Computed values

| Formula | Symmetry | Case | experimental value | Functional | Remark | Result |
|---|---|---|---|---|---|---|
| B-type Y2O3 | - | - | Y2O3 (C): formation enthalpy = -1905.3 kJ/mol (298 K) | r²SCAN | - | ΔE_f -3.85 eV/atom |
| Sr6SeTe5 | No. 12 | - | - | r²SCAN | doubtful | m_e* 0.36 m_e |
| In2SSe2 | No. 166 | - | - | LDA | without LO-TO splitting | ω_max(Γ) 218 cm^-1 |
| Cu2Bi2O2SSe | No. 99 | uniaxial [001] strain of +2.4% | - | r²SCAN+D3(BJ) | - | strain energy 2.231 meV per atom; longitudinal stress in uniaxial tension (+) or compression (−) 1.841 GPa |
| Al3NAs2 | No. 156 | - | - | SG4 | - | average volume per atom 18.2 Å³ per atom |
| MgHg6Se5Te2 | No. 160 | (0001) in-plane biaxial strain of -1.6% | - | PBEsol | - | lowest zone-center optical phonon frequency (negative if imaginary) 13.19 cm^-1 |
| RbScPH | P63mc | - | - | mBEEF | - | computed VBM–CBM gap 2.49 eV |
| Mg3Sc3Cu2 | No. 189 | - | - | r²SCAN | - | average volume per atom 20.1 Å³ per atom |